{"formula": "BiPb", "sg": "P4/mmm, no. 123", "case": "(110) surface plane, 12.5 Å thick film", "xc": "DFT-PBEsol", "remark": "doubtful: it includes the strain energy of another functional's geometry", "surface formation energy [J/m²]": 0.48}
{"formula": "NbAs2", "sg": "I4/mmm", "case": "(110) surface, 7.2 Å film", "xc": "DFT-PBEsol", "surface formation energy [J/m²]": 0.97}
{"formula": "delafossite copper scandium oxide", "sg": "R-3m, no. 166", "case": "(10-10) surface plane, 3.7 Å thick film", "xc": "DFT-PBEsol", "surface formation energy [J/m²]": 2.16}
{"formula": "ThGe2 (thorium digermanide)", "sg": "I41/amd, no. 141", "case": "(110) surface plane, 5.7 Å thick film", "xc": "PET-MAD-S 1.6 (machine-learned potential)", "surface formation energy [J/m²]": 0.78}